Simulation summary

* cubic TiRuIrAl in F-43m: DFT-LDA energy of formation -0.96 eV/atom
* thortveitite-type scandium disilicate, +3% biaxial strain in the (100) plane, other dimensions held: r2SCAN+D3(BJ)-ATM lowest optical phonon at the zone centre (negative if imaginary) 146.0 cm⁻¹, mean electronic relative permittivity 3.340, long-wavelength refractive index (mean over directions) 1.828; vs measured: unstrained Sc2Si2O7 (thortveitite, C2/m): refractive index 1.793 (single crystal, at 589 nm, middle principal value)